Calculated properties

DFT-r2SCAN gives an O atom (bonded to 1 In and 2 Ga; 2.52 Å from the defect) at an O vacancy holding one H (charge +1; as H on metal; the missing O was bonded to 2 In and 2 Zn; nearest metals Zn at 1.8 Å, Zn at 1.8 Å, In at 2.6 Å, In at 2.7 Å and Ga at 2.8 Å) in amorphous InGaZnO4 cooled from the melt at 270 K/ps (remark: not checked against measurements; a learned potential made the glass; without the cell's charged background, about 0.2 eV higher per unit of positive charge; with the core hole its sign may differ) an initial-state O 1s binding-energy shift (relative to its element's mean in the defect-free film) of 0.08 eV and an initial-state O 1s binding-energy shift (relative to the same atom without the defect) of 0.05 eV.